First-principles data

An O atom (bonded to 1 In and 2 Ga; 2.93 Å from the defect) at an O vacancy holding two H (charge +2; as one H on metal and a hydroxyl; the missing O was bonded to 1 In and 2 Ga; nearest metals Ga at 1.9 Å, In at 2.2 Å, Ga at 2.5 Å, Ga at 2.8 Å and Ga at 3.6 Å) in amorphous oxide of In and Ga in the atomic ratio 1:2 was studied in r²SCAN (remark: not checked against measurements; a learned potential made the glass; without the cell's charged background, about 0.2 eV higher per unit of positive charge; with the core hole its sign may differ), where its O 1s XPS binding energy shift (initial-state approximation) referenced to the mean of all O sites in the defect-free film equals 0.41 eV and its initial-state O 1s core-level shift (CLS) from the same atom's binding energy in the pristine structure equals 0.09 eV.
An O atom (bonded to 2 In and 2 Zn; 3.36 Å from the defect) at interstitial H (charge +1; as a hydroxyl; nearest metals Zn at 2.5 Å, Zn at 2.5 Å, Zn at 2.7 Å, Zn at 2.7 Å and In at 2.8 Å) in amorphous oxide of In and Zn in the atomic ratio 1:2 was studied in r²SCAN (remark: not checked against measurements; a learned potential made the glass; without the cell's charged background, about 0.2 eV higher per unit of positive charge; with the core hole its sign may differ), where its O 1s XPS binding energy shift (initial-state approximation) referenced to the mean of all O sites in the defect-free film equals 0.46 eV and its initial-state O 1s core-level shift (CLS) from the same atom's binding energy in the pristine structure equals 0.46 eV.
An O atom (bonded to 1 In, 1 Ga and 1 Zn; 3.39 Å from the defect) at an O vacancy holding one H (charge -1; as H on metal; the missing O was bonded to 3 In; nearest metals In at 1.7 Å, In at 1.8 Å, In at 2.2 Å, Zn at 3.1 Å and In at 3.2 Å) in amorphous InGaZnO<sub>4</sub> was studied in r²SCAN (remark: not checked against measurements; a learned potential made the glass; it may ionize in a larger cell; metals trap two of the electrons, and in HSE06 such forms are almost never as stable as charge +1; without the cell's charged background, about 0.2 eV higher per unit of positive charge; with the core hole its sign may differ), where its O 1s XPS binding energy shift (initial-state approximation) referenced to the mean of all O sites in the defect-free film equals -0.40 eV and its initial-state O 1s core-level shift (CLS) from the same atom's binding energy in the pristine structure equals 0.11 eV.
Within r²SCAN, an O atom (bonded to 2 Ga and 1 Zn; 2.93 Å from the defect) at an O vacancy (charge 0; the missing O was bonded to 2 Ga and 1 Zn; nearest metals Ga at 1.2 Å, Ga at 1.7 Å, Zn at 2.7 Å, Ga at 3.1 Å and Zn at 3.3 Å) in amorphous oxide of Ga and Zn in the atomic ratio 1:1 (remark: not checked against measurements; a learned potential made the glass; with the core hole its sign may differ) is found to have an O 1s XPS binding energy shift (initial-state approximation) referenced to the mean of all O sites in the defect-free film of -0.61 eV and an initial-state O 1s core-level shift (CLS) from the same atom's binding energy in the pristine structure of 0.02 eV.